Within DFT-LDA, TiNb2Si2C5 [No. 156] is found to have an average DOS within approximately ±0.2 eV of the Fermi level of 0.410 states/eV per atom.
Zr3IrCoNiAl3 [No. 174] was studied in r²SCAN, where its average DOS within approximately ±0.2 eV of the Fermi level equals 0.479 states/eV per atom.
L21 MnCo2Si (-1.6% biaxial strain in the (001) plane) was studied in GGA-PBEsol, where its average DOS within approximately ±0.2 eV of the Fermi level equals 0.313 states/eV per atom, its Fermi-surface average of v_F equals 4.988 10⁵ m/s, its electron spin polarization in an energy window around E_F equals 88.74 %, its maximum local spin moment equals 2.919 μ_B, its strain energy equals 5.435 meV atom⁻¹ and its ⟨σ_∥⟩ (tension positive) equals -5.205 GPa. Experimentally, unstrained MnCo2Si (Heusler, Fm-3m) has an ordered moment of 3.57 μB (for Mn).
the nickel tin phosphide Ni5SnP [No. 123] was studied in HSE12s+SOC, where its average DOS within approximately ±0.2 eV of the Fermi level equals 0.385 states/eV per atom.
Within GGA-PBEsol, Nb2SB MAX phase is found to have an average DOS within approximately ±0.2 eV of the Fermi level of 0.342 states/eV per atom.
Within r²SCAN, the Ba-Ag-Pd-Al compound Ba2AgPd3Al4 [No. 115] is found to have an average DOS within approximately ±0.2 eV of the Fermi level of 0.585 states/eV per atom.
Within SOGGA11, D019 Ti3In [No. 194] (+1% biaxial strain in the (0001) plane) is found to have an average DOS within approximately ±0.2 eV of the Fermi level of 1.071 states/eV per atom, a strain energy of 1.465 meV atom⁻¹ and a ⟨σ_∥⟩ (tension positive) of 1.832 GPa.
Within vdW-DF2, the Mo-Au-Ni compound MoAu4Ni3 [No. 139] (at 6 GPa) is found to have an average DOS within approximately ±0.2 eV of the Fermi level of 1.322 states/eV per atom and a maximum local spin moment of 0.024 μ_B.